Computed values

As4O7S in #2
functional: r2SCAN+D3(BJ)
reciprocal of the direction-averaged inverse hole effective mass: 1.567 mₑ

ZrTiN2 in C2
functional: r2SCAN+D3(BJ)-ATM
near-Fermi-level density of states (DOS, window half-width ≈ 0.4 eV): 0.400 states/eV per atom

HfPtS8Sn2 in #156, +3.6% biaxial strain in the (0001) plane
functional: r2SCAN+rVV10
median of the energy distribution of optical transitions: 4.433 eV
E_strained − E_unstrained: 29.82 meV atom⁻¹
mean in-plane stress σ∥ (positive = tensile): 5.824 GPa

FeGaMo in #107
functional: BLYP
remark: doubtful
formation energy per atom: 0.10 eV atom⁻¹

Hf3NbO8 in #65, -2% uniaxial strain along [001]
functional: DFT-r2SCAN
E_strained − E_unstrained: 2.425 meV atom⁻¹
uniaxial stress (+ tensile, − compressive): -3.931 GPa

hexagonal diamond Si, +2.25% shear strain between [11-20] and [0001]
functional: DFT-HSE06
calculated lowest direct bandgap: 1.658 eV
reciprocal of the direction-averaged inverse hole effective mass: 0.258 mₑ
E_strained − E_unstrained: 1.716 meV atom⁻¹
shear stress: 1.215 GPa
lab value: unstrained Si (Fd-3m): smallest direct gap 3.4 eV (300 K), hole mass 0.5 m_e (single effective mass)

1T-Se2V, at 0.5 GPa
functional: HISS
maximum spin magnetic moment on a single atom: 1.763 μB

HfNbSe2Te2 in #12, +1% biaxial strain in the (100) plane, other dimensions held
functional: DFT-HSE06
calculated energy gap: 0.00 eV